[DFT (PBEsol)] monoclinic NiCu2Al2(010) slab (#8), 5.3 Å thick layer: work function = 4.47 eV
[SevenNet-l3i5 (machine-learned potential)] tetragonal HfTaC2 (#129): formation enthalpy = -0.84 eV atom⁻¹
[GW (G0W0@PBEsol)] orthorhombic InSbSe3 (#36), freestanding sheet, 1L: theoretical band gap = 1.02 eV [experiment: bulk InSbSe3 (α, orthorhombic): band gap = 1.1 eV]
[HSEsol] MgSc2Au4In, (11-20)-oriented slab, thickness ≈ 12 Å, indexed as {110} in the underlying cubic cell, Sn substituted for the outermost In: density of states within about 0.2 eV of the Fermi energy = 0.396 states/eV per atom